First-principles data

trigonal Ba<sub>3</sub>Ga<sub>3</sub>Sn<sub>2</sub>SbO<sub>14</sub> (P321) by DFT (r2SCAN) → net spin moment 0.00 μB/atom
monoclinic Li<sub>2</sub>PbW<sub>3</sub>O<sub>12</sub> (C2/c) by r2SCAN+U → net spin moment 0.00 μB/atom
orthorhombic (NH<sub>4</sub>)<sub>2</sub>C<sub>2</sub>O<sub>4</sub>·H<sub>2</sub>O (P2<sub>1</sub>2<sub>1</sub>2) by r2SCAN+rVV10 → net spin moment 0.00 μB/atom
rhombohedral Y<sub>6</sub>RuO<sub>12</sub> (R-3) by DFT (r2SCAN) (remark: the magnetic order is undecided) → net spin moment 0.11 μB/atom
Th3N4 (I-43d) by DFT (r2SCAN) → net spin moment 0.00 μB/atom
orthorhombic Ag<sub>2</sub>SnSeS<sub>2</sub> (Cmc2<sub>1</sub>) by r2SCAN+rVV10 → net spin moment 0.00 μB/atom
ZrNb3N5 (Cm) by DFT (r2SCAN) → net spin moment 0.00 μB/atom
cubic Ba<sub>3</sub>PbSe<sub>4</sub> (Pm-3m) by r2SCAN+rVV10 → net spin moment 0.00 μB/atom
tetragonal PbHf<sub>24</sub>Si<sub>7</sub>O<sub>64</sub> (P-42m) by DFT (r2SCAN) → net spin moment 0.00 μB/atom
monoclinic ScHf<sub>4</sub>N<sub>4</sub> (C2/m) by DFT (r2SCAN) → net spin moment 0.00 μB/atom
3R-NbS2 (R3m) by vdW-DF3-opt2 → net spin moment 0.00 μB/atom
hexagonal CaSiTeO<sub>6</sub> (P-6c2) by DFT (r2SCAN) → net spin moment 0.00 μB/atom